| compound | theory | remark | result |
|---|---|---|---|
| TaO₂ (110)/Ag₅SbS₄ (110) interface | r2SCAN+rVV10 with HSE06 band edges | this method failed a lab check: a barrier's change between two metals on one substrate | ΦBn 0.0833 eV; ΦBp 1.40 eV |
| TiAl/ZnTe (001) Schottky junction | r2SCAN with HSE06 band edges | this method failed a lab check: a barrier's change between two contacts on one III–V crystal; this method failed a lab check: a barrier's change between two nitrides or other such compounds on Si or Ge | ΦBn 1.30 eV; ΦBp 0.657 eV |
| TiAl (110)/tetragonal GeO₂ (100) interface | r2SCAN+rVV10 with HSE06 band edges | this method failed a lab check: a barrier's change between two metals on one substrate | ΦBn -0.223 eV; ΦBp 3.97 eV |
| RuO₂ (110)/MgO (100) interface | r2SCAN+rVV10 with HSE06 band edges | this method failed a lab check: a barrier's change between two metals on one substrate | ΦBn 4.60 eV; ΦBp 2.09 eV |
| Gd₃Si₅/Ge (100) Schottky junction | r2SCAN with HSE06 band edges | 4f levels left out | ΦBn 0.195 eV; ΦBp 0.458 eV |
| Pt (110)/Ga₂AsP (100) [zincblende (110)] interface | r2SCAN+rVV10 with HSE06 band edges | this method failed a lab check: a barrier's change between two metals on one substrate | ΦBn 0.924 eV; ΦBp 0.836 eV |
| A-type sesquioxide-structured La₂O₃ (0001) covered by Ta (110) | r2SCAN+rVV10 with HSE06 band edges | - | ΦBn 1.09 eV |
| Co₂MnGe (100)/SrTiO₃ (100) interface, lattice match 2 | r2SCAN+rVV10 with HSE06 band edges | this method failed a lab check: a barrier's change between two metals on one substrate | ΦBn 0.919 eV; ΦBp 2.42 eV |
| P63/mmc NbSe2(0001) on Fm-3m KH(100) | r2SCAN+rVV10 with HSE06 band edges | this method failed a lab check: a barrier's change between two metals on one substrate | ΦBn 3.96 eV; ΦBp 0.549 eV |
| Im-3m Mo(100) on Fm-3m MgO(100) | r2SCAN+rVV10 with HSE06 band edges | this method failed a lab check: a barrier's change between two metals on one substrate | ΦBn 2.46 eV; ΦBp 4.24 eV |
| TiN on CdTe(110) | r2SCAN with HSE06 band edges | this method failed a lab check: a barrier's change between two contacts on one III–V crystal; this method failed a lab check: a barrier's change between two nitrides or other such compounds on Si or Ge | ΦBn 0.333 eV; ΦBp 0.910 eV |
| Im-3m Ta(110) on Fm-3m CaO(100), fit 2 | r2SCAN+rVV10 with HSE06 band edges | this method failed a lab check: a barrier's change between two metals on one substrate | ΦBn 1.04 eV; ΦBp 4.27 eV |